{"compound": "tetragonal Al2CoCu", "space_group": "P4/mmm, #123", "method": "r2SCAN", "electronic DOS in a window of about ±0.2 eV centered on the Fermi energy [states/eV per atom]": 0.492, "average vF [10⁵ m/s]": 4.955}
{"compound": "trigonal Cd2PtY3", "space_group": "P-3m1, #164", "method": "HSE06", "electronic DOS in a window of about ±0.2 eV centered on the Fermi energy [states/eV per atom]": 0.458}